Q: What does MACE-MPA-0 (machine-learned potential) give for Ti2TaNbRu4 in P4/mmm (1 + 1 superlattice)?
A: The elastic constant C44 is 54.03 GPa.

Task: estimate the MACE-MPA-0 (machine-learned potential) result for HfSnGeSiO8 in I-4 (1 + 1 superlattice).
Answer: elastic constant C44 38.49 GPa, highest zone-centre vibration of the computed cell 825.1 cm⁻¹, Poisson's ratio (Hill average) 0.359, longitudinal speed of sound in a polycrystal 6.305 km/s, transverse speed of sound in a polycrystal 2.957 km/s and elastic Debye temperature 454.6 K

Task: estimate the EAM (force field) result for PdPtAu2 in P-6m2 (1 + 1 superlattice).
Answer: elastic constant C44 29.20 GPa

Task: estimate the EAM (force field) result for CoPtNi4Cu2 in P3m1 (1 + 1 superlattice).
Answer: elastic constant C44 47.63 GPa, Poisson's ratio (Hill average) 0.328, longitudinal speed of sound in a polycrystal 4.575 km/s, transverse speed of sound in a polycrystal 2.316 km/s and elastic Debye temperature 341.5 K